First-principles data

gas-phase reaction NbEt5 + NH3 → NbEt4(NH2) + C2H6
functional: PBE0-D3(BJ)
remark: not checked against measurements; the barrier from the reactants' complex may be much higher
single-step enthalpy barrier at 298 K from separated reactants: 46.6 kJ/mol
S(TS) − ΣS(separated reactants) at 298 K and 1 bar, one step: -157 J/(mol K)

the gas-phase reaction Ru(CH2CHCH2)2(cod) → Ru(cyclo[CH2CH2CHCHCH2CHCHCH])(CH2CHCH2) + CH3CHCH2, cod: 1,5-cyclooctadiene
functional: PBE0-D3(BJ)
remark: the same calculation in ωB97M-V missed its lab check on main-group barriers
transition-state enthalpy relative to reactants at 298 K, one step: 240.3 kJ/mol
single-step activation entropy at 298 K and 1 bar: 8 J/(mol K)

gas-phase reaction TiEt(OMe)3 → TiH(OMe)3 + C2H4
functional: ωB97M(2)//PBE0-D3(BJ)
remark: not checked against measurements
H_TS − H_reactants at 298 K, single step: 153.9 kJ/mol

the gas-phase reaction SiHCl3 + HF → SiHFCl2 + HCl
functional: r2SCAN-D4//PBE0-D3(BJ)
remark: not checked against measurements; the barrier from the reactants' complex may be much higher
single-step enthalpy barrier at 298 K from separated reactants: 92.0 kJ/mol

the gas-phase reaction Al(CH2CHCH2)(C2H5)2 → AlH(CH2CHCH2)(C2H5) + C2H4
functional: rev-vdW-DF2//PBE0-D3(BJ)
remark: the same calculation in ωB97M-V missed its lab check on main-group barriers; a bond opens before this saddle, over an unknown barrier
transition-state enthalpy relative to reactants at 298 K, one step: 116.5 kJ/mol

gas-phase reaction SiH3Me + NH3 → SiH3(NH2) + CH4
functional: r2SCAN-D4//PBE0-D3(BJ)
remark: not checked against measurements; the barrier from the reactants' complex may be much higher
single-step enthalpy barrier at 298 K from separated reactants: 191.7 kJ/mol

gas-phase ligand-exchange reaction MoF6 + Al(C2H5)3 → Mo(C2H5)F5 + Al(C2H5)2F
functional: r2SCAN-D4//ωB97X-D3(BJ)
remark: not checked against measurements
Δ‡H at 298 K (singlet PES, referenced to separated reactants): -24.1 kJ/mol

gas-phase reaction SnCl3(OEt) → SnCl3(OH) + C2H4
functional: r2SCAN-D4//PBE0-D3(BJ)
remark: not checked against measurements
H_TS − H_reactants at 298 K, single step: 221.5 kJ/mol

Rh(CH2CHCH2)3 + (CH3)2NNH2 → Rh(CH3N(CH3)NH)(CH2CHCH2)2 + CH3CHCH2 (protonolysis, gas phase)
functional: ωB97M-V//ωB97X-D3(BJ)
remark: this method missed its lab check on activation energies
Δ‡H at 298 K (singlet PES, referenced to separated reactants): 72.6 kJ/mol

gas-phase ligand-exchange reaction SiCl(CH3)3 + AlCl3 → SiCl2(CH3)2 + Al(CH3)Cl2
functional: CCSD(T)//ωB97X-D3(BJ)
remark: not checked against measurements
Δ‡H at 298 K (singlet PES, referenced to separated reactants): 142.0 kJ/mol

gas-phase reaction RhHBr2 → RhBr + HBr
functional: ωB97M(2)//PBE0-D3(BJ)
remark: not checked against measurements; the saddle lies below the separated products; the functionals disagree widely; a ground state's spin is unsure; the program warned about an electronic state; the products need a change of spin
H_TS − H_reactants at 298 K, single step: 110.2 kJ/mol

TaCl5 + (CH3)3CNH2 → Ta((CH3)3CNH)Cl4 + HCl (protonolysis, gas phase)
functional: r2SCAN-D4//ωB97X-D3(BJ)
remark: the same calculation in ωB97M-V missed its lab check on activation energies
Δ‡H at 298 K (singlet PES, referenced to separated reactants): 26.3 kJ/mol